First-principles data

| Formula | System | Theory | Remark | C_Q (e²qQ/h) of ¹⁷O [MHz] |
|---|---|---|---|---|
| InGaZnO4 (amorphous, quench rate = 270 K/ps) | O atom (bonded to 2 In and 1 Zn at 1.86 to 2.08 Å), defect-free, melt-quenched sample 2 | LAK on r2SCAN geometries | such values missed their lab check; a learned potential made the glass | 4.21 |